DFT results

Task: estimate the r2SCAN meta-GGA result for Rh on Si's site in NiSi2 in Fm-3m.
Answer: Rh Bader charge -0.65 e, μ(Rh) 0 μ_B, defect relaxation volume -3.8 Å³, nearest Rh–Si separation 2.52 Å and nearest Rh–Ni separation 2.58 Å